Crystal  Symmetry  Case  Theory  Remark  Isotropic ⁹¹Zr hyperfine coupling a [MHz]
monoclinic ZrO2  P21/c  La on Zr's site next to interstitial H, charge +1, spin 1/2, about C1 symmetry, nucleus: Zr with 7 O at 2.01 to 2.37 Å, 2.13 Å from the atom with the most spin  HSE06  a lower, rearranged state exists; the isotropic part is numerically unsure by about 3 MHz; the isotropic part lacks core polarization  16.1
ordered Hf$_{0.5}$Zr$_{0.5}$O$_2$  Pc, monoclinic  (Y$_{Hf}$ + Sr$_{Hf}$) complex, polar orthorhombic phase, Hf and Zr in alternate (001) planes, charge 0, spin 1/2, about C1 symmetry, nucleus: Zr with 7 O at 2.08 to 2.30 Å, 2.11 Å from the atom with the most spin  DD-PBE0 on HSE06 geometries  a lower, rearranged state exists; the isotropic part is numerically unsure by about 3 MHz; the isotropic part lacks core polarization  10.7